Computed values

InBi₂Te₄ [Pbam] by OFR2 (remark: doubtful: it includes the strain energy of another functional's geometry) -> heat of formation -0.2 eV per atom
Cu₅AuAgIn₅ [Cm] by DFT-PBEsol -> theoretical density 9.145 g/cm3, mean nearest-neighbor separation 2.642 Å, cell length a 9.119 Å, b-axis lattice constant 5.305 Å, c-axis lattice parameter 8.983 Å, lattice parameter β (conventional cell) 90.08 degrees
scheelite-type rubidium perrhenate, +1% (100) biaxial strain by DFT-r2SCAN -> static k value 5
SrPb₂Te₃ [Immm] by DFT-PBEsol -> polycrystalline transverse sound velocity 1.778 km s⁻¹, Debye temperature from elastic wave velocities 181.0 K
Tl3SeO4F [I4/mcm] by DFT-PBEsol -> volume 18 Å^3/atom
Ti2MoGe2Si4 [C222], +0.75% biaxial strain in the (100) plane by DFT-r2SCAN -> longest Ge bond length in the first coordination shell 2.780 Å, lattice strain Δd/d0 of the (100) planes -0.274 %
YMn₃Ni₂ [P6/mmm] by DFT-r2SCAN (remark: not the ground state) -> net magnetic moment μ 1.8 μB per atom
ScSe₃ [Cmcm] by r2SCAN+D3(BJ) -> volume 21 Å^3/atom